Calculated properties

1. rutile TiO2, film orientation: (100), strain: 50% of the misfit to WO2, space group: C2: DFT (PBEsol) (remark: not checked against measurements) energy of the strained cell relative to the stress-free cell 40.1 meV per formula unit, average in-plane stress σ_avg (> 0 for tension) -4.0 GPa, in-plane misfit strain from the basal lattice constant (tensile positive) 3.23 %, in-plane misfit strain from the c lattice constant (tensile positive) -2.90 %
2. perovskite SrTiO3 with 1 Hf for Ti in 4 formula units, (001) film at +1% biaxial strain, space group P1: DFT-LDA (remark: not checked against measurements; for one orientation of the dopants) energy of the strained cell relative to the stress-free cell 19.9 meV per formula unit, average in-plane stress σ_avg (> 0 for tension) 3.2 GPa
3. rutile TiO2, (100) film strained 25% of the way to the lattice of RhO2, space group Pnnm: r²SCAN+rVV10 (remark: not checked against measurements) energy of the strained cell relative to the stress-free cell 5.2 meV per formula unit, average in-plane stress σ_avg (> 0 for tension) 2.0 GPa, in-plane misfit strain from the basal lattice constant (tensile positive) -0.61 %, in-plane misfit strain from the c lattice constant (tensile positive) 1.14 %
4. Ruddlesden-Popper Sr3Ti2O7, (001) film clamped to the lattice of SrVO3, space group Ccce: DFT (PBEsol) (remark: not checked against measurements) energy of the strained cell relative to the stress-free cell 114.5 meV per formula unit, average in-plane stress σ_avg (> 0 for tension) -5.8 GPa, biaxial strain (positive = tensile) -1.95 %
5. perovskite-structured SrZrO3, epitaxial (111) film, in-plane biaxial strain of 0%, orthorhombic Pnma: r²SCAN+rVV10 (remark: not checked against measurements) energy of the strained cell relative to the stress-free cell 0.5 meV per formula unit, average in-plane stress σ_avg (> 0 for tension) 0.4 GPa
6. rutile TiO2, pseudomorphic (001) layer on RuO2, P42/mnm symmetry: DFT-LDA (remark: not checked against measurements) energy of the strained cell relative to the stress-free cell 55.6 meV per formula unit, average in-plane stress σ_avg (> 0 for tension) -11.5 GPa, biaxial strain (positive = tensile) -2.67 %
7. Ca-substituted perovskite SrTiO3 (4 Ca on Sr sites per 8 formula units), one special quasirandom structure, (111) epitaxial film, biaxial misfit strain 0%, P1: DFT (PBEsol) (remark: not checked against measurements; the perovskite cell's tilts and polarity may come from its cation order) energy of the strained cell relative to the stress-free cell 3.1 meV per formula unit
8. perovskite-structured LaScO3, epitaxial (111) film, in-plane biaxial strain of 0%, orthorhombic Pnma: DFT (PBEsol) (remark: not checked against measurements; functionals give different space groups) energy of the strained cell relative to the stress-free cell 4.4 meV per formula unit, average in-plane stress σ_avg (> 0 for tension) 1.1 GPa
9. rock-salt MgO with 4 Be for Mg in 16 formula units, one quasi-random cell, (111) film at 0% biaxial strain, space group P1: DFT (PBEsol) (remark: not checked against measurements; for one orientation of the dopants) energy of the strained cell relative to the stress-free cell 0.0 meV per formula unit, average in-plane stress σ_avg (> 0 for tension) 0.0 GPa
10. rutile TiO2, epitaxial (101) film, +0.5% in-plane biaxial strain, P1 symmetry: r²SCAN+rVV10 (remark: not checked against measurements; its symmetry isn't settled) energy of the strained cell relative to the stress-free cell 2.0 meV per formula unit, average in-plane stress σ_avg (> 0 for tension) 1.9 GPa
11. rutile TiO2 with 1 Zr for Ti in 8 formula units, (001) film at -2% biaxial strain, space group C2/m: r²SCAN+rVV10 (remark: not checked against measurements) energy of the strained cell relative to the stress-free cell 29.6 meV per formula unit, average in-plane stress σ_avg (> 0 for tension) -7.8 GPa
12. rutile TiO2, film orientation: (101), strain: 50% of the misfit to SnO2, space group: P1: DFT (PBEsol) (remark: not checked against measurements) energy of the strained cell relative to the stress-free cell 33.4 meV per formula unit, average in-plane stress σ_avg (> 0 for tension) 6.7 GPa, in-plane misfit strain from the basal lattice constant (tensile positive) 1.91 %, in-plane misfit strain from the c lattice constant (tensile positive) 4.63 %
13. perovskite BaZrO3, (001) film at +2% biaxial strain, space group Fmmm: DFT-LDA (remark: not checked against measurements; its symmetry isn't settled) energy of the strained cell relative to the stress-free cell 58.4 meV per formula unit, average in-plane stress σ_avg (> 0 for tension) 6.6 GPa
14. rutile cell of 8 TiO2 formula units in which tin replaces 1 of the titanium atoms, (110) epi layer, fully strained to SnO2, sp. gr. C1m1: DFT-LDA (remark: not checked against measurements) energy of the strained cell relative to the stress-free cell 243.3 meV per formula unit, average in-plane stress σ_avg (> 0 for tension) 16.3 GPa, in-plane misfit strain from the basal lattice constant (tensile positive) 3.21 %, in-plane misfit strain from the c lattice constant (tensile positive) 8.10 %
15. TiO2:Sc (rutile, 2 Sc_Ti + 1 V_O in 8 f.u.), most stable configuration found, (110)-oriented film, -2% in-plane biaxial strain, Imm2 symmetry: DFT (PBEsol) (remark: not checked against measurements; for one orientation of the dopants) energy of the strained cell relative to the stress-free cell 38.6 meV per formula unit, average in-plane stress σ_avg (> 0 for tension) -9.3 GPa
16. Sr5Ti4O13 (Ruddlesden-Popper), (001) film clamped to the lattice of SrVO3, space group Ccce: r²SCAN+rVV10 (remark: not checked against measurements) energy of the strained cell relative to the stress-free cell 207.1 meV per formula unit, average in-plane stress σ_avg (> 0 for tension) -6.5 GPa, biaxial strain (positive = tensile) -1.91 %
17. rutile TiO2 with 2 Al for Ti and 1 O vacancy in 16 formula units, lowest arrangement found, (110) film strained 50% of the way to the lattice of IrO2, space group Cm: DFT-LDA (remark: not checked against measurements; the rutile cell can't hold a distortion that may lower it; for one orientation of the dopants) energy of the strained cell relative to the stress-free cell 46.3 meV per formula unit, average in-plane stress σ_avg (> 0 for tension) 6.2 GPa, in-plane misfit strain from the basal lattice constant (tensile positive) -1.06 %, in-plane misfit strain from the c lattice constant (tensile positive) 3.90 %
18. perovskite SrTiO3 with 4 Ba for Sr in 8 formula units, one quasi-random cell, (001) film clamped to the lattice of SrVO3, space group P42mc: DFT-LDA (remark: not checked against measurements; for one orientation of the dopants) energy of the strained cell relative to the stress-free cell 117.8 meV per formula unit, average in-plane stress σ_avg (> 0 for tension) -9.9 GPa, biaxial strain (positive = tensile) -3.20 %
19. TiO2:Al (rutile, 2 Al_Ti + 1 V_O in 16 f.u.), epitaxial (100) film at a biaxial strain of +2%, most stable of the arrangements tested, P1 structure: DFT (PBEsol) (remark: not checked against measurements; the rutile cell can't hold a distortion that may lower it) energy of the strained cell relative to the stress-free cell 22.0 meV per formula unit, average in-plane stress σ_avg (> 0 for tension) 5.7 GPa
20. perovskite-structured SrTiO3, (111) film, -2% epitaxial strain, P-1 structure: DFT (PBEsol) (remark: not checked against measurements) energy of the strained cell relative to the stress-free cell 48.8 meV per formula unit, average in-plane stress σ_avg (> 0 for tension) -7.1 GPa
21. perovskite-structured BaSnO3, (001) film, -3% epitaxial strain, I4/mcm structure: r²SCAN+rVV10 (remark: not checked against measurements) energy of the strained cell relative to the stress-free cell 141.2 meV per formula unit, average in-plane stress σ_avg (> 0 for tension) -10.8 GPa